* CuRhSnSe₄ (No. 74): hybrid DFT (HSE06) calculated smallest direct gap 0.926 eV
* Sr₂OsBiO₆ (No. 148): MACE-MPA-0 (machine-learned potential) elastic constant C44 33.51 GPa, Poisson's ratio (Hill average) 0.359, longitudinal speed of sound in a polycrystal 4.825 km/s, transverse speed of sound in a polycrystal 2.263 km/s, elastic Debye temperature 308.5 K